{"formula": "reaction O2* → 2 O* on Si-terminated ZrSi2(021) (axes c < a < b)", "xc": "r2SCAN+rVV10//rev-vdW-DF2", "remark": "the same calculation in rev-vdW-DF2 missed its lab check; it probably has a faster way to split; the saddle is mainly another motion than the bond's breaking", "activation energy from the adsorbed reactant [eV]": 0.10, "apparent activation energy relative to the gas-phase reactant [eV]": -2.74}
{"formula": "the reaction SiH3N(CH3)2* → N(CH3)2* + SiH3* on Si-terminated C54-TiSi2(111) precovered with 5.9 I per nm²", "case": "1.36 nm² cell", "xc": "r2SCAN+rVV10//rev-vdW-DF2", "remark": "the same calculation in rev-vdW-DF2 missed its lab check on clean surfaces' barriers; an adsorbed state may be short-lived; the layer has a lower arrangement that the search missed; the surface itself rearranges", "activation energy from the adsorbed reactant [eV]": 0.59}
{"formula": "gas-phase dissociative ionization e⁻ + BCl2(NEt2) → BCl2⁺ + NEt2 + 2 e⁻", "xc": "CCSD(T)//ωB97X-D3(BJ)", "remark": "not checked against measurements", "thermochemical reaction threshold ΔE(0 K) [eV]": 12.76}
{"formula": "free-standing wurtzite (P6_3mc) GaN(0001) slab with 6 cation layers", "case": "(2×2) surface cell of 35 Å², Cl⁻ added to the positive face and H⁺ to the negative face, 2 of each", "xc": "r2SCAN+rVV10", "remark": "not checked against measurements", "effective co-ordination number of cation layer 1, counting inwards from the face with positive bound polarisation charge": 3.6, "effective co-ordination number of cation layer 2, counting inwards from the face with positive bound polarisation charge": 3.8, "effective co-ordination number of cation layer 3, counting inwards from the face with positive bound polarisation charge": 3.9, "effective co-ordination number of cation layer 4, counting inwards from the face with positive bound polarisation charge": 3.9, "effective co-ordination number of cation layer 5, counting inwards from the face with positive bound polarisation charge": 3.9, "effective co-ordination number of cation layer 6, counting inwards from the face with positive bound polarisation charge": 3.8}
{"formula": "pristine Cu(111) after an uptake of 4.6 O atoms nm⁻²", "case": "recoil ejection of O from the surface, O knocked outward at 0° to the surface normal, no atom higher, 3 O-Cu bonds to the substrate, 0.66 nm² supercell at 0 K", "xc": "RPBE on r2SCAN geometries", "remark": "the same calculation in r2SCAN missed its lab check on differences between elements' cohesive energies", "neutral O removal energy at frozen geometry [eV]": 4.23}
{"formula": "second transition state in the aqueous oxidation of the Ge-Ge bond of Ge(GeH3)(OH)F-GeH3 (a cluster model of germanium) by peracetic acid", "case": "3 further explicit waters, etchant at 1 mol/L, multistep oxidation; at this point: Ge-O forms, Ge-Ge breaks, O-O breaks and H transfer", "xc": "B3LYP-D4/C-PCM", "Ge-Ge bond distance (bond to the leaving group) [Å]": 2.562, "abs(ν_imag) [1/cm]": 490}
{"formula": "amorphous In-Ga-Zn oxide (In:Ga:Zn = 3:1:1)", "case": "O atom (bonded to 1 In, 1 Ga and 2 Zn at 1.87 to 2.30 Å), defect-free, quenched sample 8", "xc": "r2SCAN meta-GGA", "remark": "such values missed their lab check; a learned potential made the glass; the sign means little, as η is near 1", "C_Q(¹⁷O) [MHz]": -1.89, "electric-field-gradient (EFG) asymmetry η": 0.93}
{"formula": "O-precovered Ru(0001) (0.25 ML, hcp sites, 2×2)", "case": "C atom (bonded to O and 3 C; one of 4 alike) of intact adsorbed Hf(OtBu)4, coverage 0.57 × 10¹⁴ cm⁻²", "xc": "RPBE ΔSCF on r2SCAN+rVV10 geometries", "remark": "its lab check passed, but had no case like this; a bond of the surface opens", "C 1s core-level binding energy (CLBE, Fermi-level reference, aligned to one measured peak) [eV]": 286.20}
{"formula": "a single Mn adatom at a B step (with a triangular microfacet) of Mg(0001)", "xc": "RPBE", "remark": "the same calculation in r2SCAN+rVV10 missed its lab check on barriers", "energy barrier for adatom hops across the upper terrace [eV]": 0.012, "E_a for hopping along the step foot [eV]": 0.177, "energy barrier for an adatom at the upper step edge to hop down to the lower terrace [eV]": 0.156, "Ehrlich–Schwöbel barrier via hopping (saddle-point energy at the step minus that on the terrace) [eV]": 0.144, "push-out barrier for step descent, from the upper edge [eV]": 0.014, "Ehrlich–Schwöbel barrier via atomic exchange (saddle-point energy at the step minus that on the terrace) [eV]": 0.002}
{"formula": "clean Al(111) single-crystal surface", "case": "ordered monolayer of the carboxylic acid C3H6O2 (R-COOH → RCOO* + ½ H2, R = ethyl), 4.84 molecules/nm², 1 per cell", "xc": "BEEF-vdW on rev-vdW-DF2 geometries", "remark": "not checked against measurements; a thicker slab binds a little more weakly", "reaction energy per molecule relative to the uncoated surface and gas-phase molecules (negative = favorable) [eV]": -1.76}
{"formula": "sphalerite-structure AlN:(Be,Sn) with 25 at.% Be and 25 at.% Sn relative to all cations", "case": "zero external stress, random alloy modelled by one Al24Be12Sn12N48 SQS", "xc": "HSE06 on r2SCAN+rVV10 geometries", "remark": "this method missed its lab check", "computed electronic band gap (counting any defect levels) [eV]": 2.8}
{"formula": "C diffusion along the Σ5 (210)[001] symmetric tilt grain boundary in fcc Ag", "xc": "DFT (PBEsol)", "remark": "the same calculation in r2SCAN missed its lab check", "excess energy of C on a substitutional site over the most favorable C configuration there [eV]": 0.35, "energy penalty for interstitial occupancy by C relative to its most stable state there [eV]": 0.00}
{"formula": "rock salt Zn0.67Mg0.33O with Li on 4.17% of the cation sites and compensating vacancies on 2.08% of the O sites", "case": "stress-free, one quasi-random Zn30Mg16Li2O47 cell", "xc": "HSE06 on r2SCAN+rVV10 geometries", "remark": "this method missed its lab check", "computed electronic band gap (counting any defect levels) [eV]": 2.8}
{"formula": "beta-Si3N4 (0001) surface, 6.0 NH2/nm² + 6.0 NH/nm²", "case": "reaction N-H* + VCl4 → N-VCl3* + HCl (first ligand exchange), cell cross-section 1.50 nm² parallel to the surface", "xc": "HSE06-D3(BJ)//r2SCAN+rVV10 with a ωB97M-V cluster correction", "remark": "not checked against measurements", "E_ads of the unreacted molecule (negative = bound) [eV]": -1.13}
{"formula": "trisilylamine adsorbed on bare hexagonal La2O3(0001)", "case": "coverage 0.83 per nm², intact", "xc": "r2SCAN+rVV10", "length of the shortest adsorbate-to-surface Si-La bond [Å]": 3.37, "length of the shortest adsorbate-to-surface N-La bond [Å]": 2.87, "length of the shortest adsorbate-to-surface H-La bond [Å]": 2.36, "length of the shortest adsorbate-to-surface Si-O bond [Å]": 1.69, "largest Δr(Si–N) upon adsorption [Å]": 0.300, "largest Δr(Si–H) upon adsorption [Å]": 0.131}
{"formula": "bare GaP(110)", "case": "etch step (*Br)(*P)GaBr2 → the surface without it + GaBr3(g) (GaBr3 leaving; once the site has reacted with 3 Br2), 1.25 nm² cell", "xc": "HSE06-D3(BJ)//r2SCAN+rVV10", "remark": "not checked against measurements", "reaction energy including product desorption [eV]": 1.48}
{"formula": "[Zr(C7H5O3)(OH)3(H2O)2](aq)", "case": "distorted octahedral, singlet, ligand bound by 1 carboxyl O, protonated at phenolic O; ligand, in any protonation state: salicylate", "xc": "ωB97M-V/SMD//B3LYP-D4 with no outer waters", "Zr IAO atomic charge [e]": 1.72, "intrinsic atomic orbital charge on the salicylate ligand [e]": -0.62, "average intrinsic atomic orbital (IAO) charge per OH ligand [e]": -0.45, "average IAO charge per water ligand [e]": 0.13, "IAO partial charge of the most positively charged hydrogen atom [e]": 0.433}
{"formula": "β-Ga2O3 (010) surface without adsorbates", "case": "C atom (in C6H16NSi; bonded to 3 H and C; one of 4 alike) of reacted SiH3(NiPr2) (split into C6H16NSi (on Ga and O) and H (on Ga)), coverage 0.73 × 10¹⁴ cm⁻²", "xc": "PBEsol ΔSCF on r2SCAN+rVV10 geometries", "remark": "not checked against measurements; the surface is metastable, as it has a lower form; other products may be lower", "ΔBE(C 1s) vs. C bonded to 3 H and C in SiH3(NiPr2)(g) [eV]": 0.44}
{"formula": "the aqueous cleavage of the Si-O bond of Si(CH3)2-O in the ring Si(CH3)2O(SiH2O)3 (a cluster model of a low-k organosilicate) by HF with H3O⁺", "case": "3 further explicit waters, etchant at 1 mol/L, its parts already together, direct path with no adduct", "xc": "r2SCAN-D4/SMD//B3LYP-D4", "remark": "this method missed its lab check", "Gibbs free energy barrier at 25 °C (largest rise from the reactants or any preceding minimum) [kJ mol⁻¹]": 88.3, "log10 of the reaction rate per bond in 1/s from the Eyring equation at 25 °C with the preassociated etchant complex at 1 M": -2.7}
{"formula": "cubic RuSi", "sg": "Pm-3m, #221", "case": "Co diffusion via vacancies, on the Si sublattice, in a pair with one Si vacancy", "xc": "RPBE on r2SCAN geometries", "remark": "not checked against measurements; a structure wasn't relaxed in its final electronic state; may not be converged with the cell's size", "solute–vacancy binding energy (positive = attractive) [eV]": 0.08}
{"formula": "CHCNH2 adsorbed on Al/Cu-terminated η2-CuAl(001) (axes b < c < a)", "xc": "optB88-vdW//rev-vdW-DF2", "remark": "the same calculation in rev-vdW-DF2 missed its lab check on binding energies", "harmonic-oscillator adsorption free energy at 10 Pa, 200 °C [eV]": -1.33, "harmonic-oscillator adsorption free energy at 10 Pa, 300 °C [eV]": -1.05, "harmonic-oscillator adsorption free energy at 10 Pa, 400 °C [eV]": -0.77}
{"formula": "amorphous gallium-zinc oxide (1:5 Ga:Zn)", "case": "O atom (bonded to 4 Zn; 3.15 Å from the defect) at an O vacancy holding one H (charge -1; as H on metal; the missing O was bonded to 1 Ga and 3 Zn; nearest metals Ga at 1.7 Å, Zn at 1.8 Å, Zn at 2.3 Å, Zn at 2.6 Å and Zn at 3.1 Å)", "xc": "r2SCAN meta-GGA", "remark": "such values missed their lab check; a learned potential made the glass; it may ionize in a larger cell; metals trap two of the electrons, and in HSE06 such forms are almost never as stable as charge +1", "C_Q(¹⁷O) [MHz]": 2.89, "electric-field-gradient (EFG) asymmetry η": 0.68}
{"formula": "reaction Ir(C2H4)2(acac)* → Ir(C2H4)(acac)* + C2H4* on Ir(111) precovered with 7.4 O per nm²", "case": "1.61 nm² cell, acac: acetylacetonate", "xc": "harmonic transition-state theory on r2SCAN+rVV10//rev-vdW-DF2", "remark": "the same calculation in rev-vdW-DF2 missed its lab check on clean surfaces' barriers; may be too fast, as any rise to the separated fragments isn't counted", "log10 k_f(200 °C) in s⁻¹": 3.1, "log10 k_f(300 °C) in s⁻¹": 5.3, "log10 k_f(400 °C) in s⁻¹": 6.8}
{"formula": "gaseous BCl2(OPh)", "case": "name: dichloro(phenoxy)borane", "xc": "G0W0@ωB97X-D3(BJ)//ωB97X-D3(BJ)", "binding energy of the occupied level numbered 1 from the HOMO, degenerate sets counted once [eV]": 9.3, "binding energy of the occupied level numbered 2 from the HOMO, degenerate sets counted once [eV]": 9.7, "binding energy of the occupied level numbered 3 from the HOMO, degenerate sets counted once [eV]": 11.7, "binding energy of the occupied level numbered 4 from the HOMO, degenerate sets counted once [eV]": 12.0, "binding energy of the occupied level numbered 5 from the HOMO, degenerate sets counted once [eV]": 12.1, "binding energy of the occupied level numbered 6 from the HOMO, degenerate sets counted once [eV]": 12.6}